Calculated properties

cubic Mo3Si (space group Pm-3n), V_Mo–S complex | DFT-r2SCAN (remark: not checked against measurements) | log10 of the vacancy-to-host-atom ratio at which half of the sulfur is trapped at 100 °C -78.1 | log10 of the vacancy-to-host-atom ratio at which half of the sulfur is trapped at 400 °C -43.4 | log10 of the vacancy-to-host-atom ratio at which half of the sulfur is trapped at 800 °C -27.3
cubic Al (space group Fm-3m), S–vacancy complex | DFT-r2SCAN (remark: not checked against measurements) | log10 of the vacancy-to-host-atom ratio at which half of the sulfur is trapped at 100 °C -29.8 | log10 of the vacancy-to-host-atom ratio at which half of the sulfur is trapped at 400 °C -17.2 | log10 of the vacancy-to-host-atom ratio at which half of the sulfur is trapped at 800 °C -11.4
tetragonal O2Ru (space group P42/mnm), V_Ru–S complex | PBEsol on rescaled r2SCAN geometries (remark: not checked against measurements; run without spin, though r2SCAN would give the crystal moments) | log10 of the vacancy-to-host-atom ratio at which half of the sulfur is trapped at 100 °C -62.4 | log10 of the vacancy-to-host-atom ratio at which half of the sulfur is trapped at 400 °C -34.9 | log10 of the vacancy-to-host-atom ratio at which half of the sulfur is trapped at 800 °C -22.2
TaC (space group Fm-3m), S trapped at a vacancy of Ta | r2SCAN+rVV10 on rescaled r2SCAN geometries (remark: not checked against measurements; the small cell strains the interstitial, raising its energy) | log10 of the vacancy-to-host-atom ratio at which half of the sulfur is trapped at 100 °C -58.5 | log10 of the vacancy-to-host-atom ratio at which half of the sulfur is trapped at 400 °C -32.7 | log10 of the vacancy-to-host-atom ratio at which half of the sulfur is trapped at 800 °C -20.8